DFT results

HSE gives a (100)-oriented intermetallic CaZrIr2Al surface (#119) (t_film = 4.2 Å) a WF of 3.34 eV.
GGA-PBEsol gives the (001) surface of Ti2Ni (I4/mmm) (14.4 Å film) a surface energy of 2.59 J m-2.
HSE predicts that the neutral O vacancy (V_O) (site 4 of 4) in barium gallium oxide BaGa4O7 (#15) (supercell size: 24 atoms) has a computed maximum bandgap in the neighbourhood of the Fermi energy of 3.637 eV and a computed ε(lowest unoccupied) − ε(highest occupied) of 3.637 eV.
r2SCAN+D3(BJ) gives the indium gallium aluminum arsenide In3GaAl2As6 (#8) a computed band-gap energy of 0.87 eV.
r2SCAN+rVV10 predicts that the neutral P vacancy (V_P) (9-fold site) in niobium cobalt phosphide NbCoP (#157) (supercell size: 27 atoms) has a density of states N(E) averaged over approximately EF ± 0.4 eV of 0.645 states/eV per atom.
r²SCAN predicts that the (010) surface of Sc6SiTe5 (C2/m) (18.3 Å film) has an avg. NN distance rNN of 2.741 angstrom, an extent of the slab's atomic coordinates along the surface normal of 16.84 angstrom and a min. internuclear distance of 2.544 angstrom.
HSE gives the neutral O vacancy (V_O) (next to 3 Pt) in a sheet of manganese platinum oxide MnPt3O8 (supercell size: 36 atoms) (remark: not the ground state) an EA of 5.83 eV.
rev-vdW-DF2 predicts that a (100)-oriented intermetallic InCu3Au4Sn4 surface (#12) (t_film = 6.6 Å) has a computed band-gap energy of 0.00 eV.